{"compound": "MgHg2Te3", "space_group": "Cc", "system": "temperature: 300, doping: 20", "method": "scattering in proportion to the density of states in r2SCAN with spin-orbit coupling", "p-type Seebeck coefficient S (10²⁰ cm⁻³, 300 K, DOS-proportional scattering) [μV/K]": 71}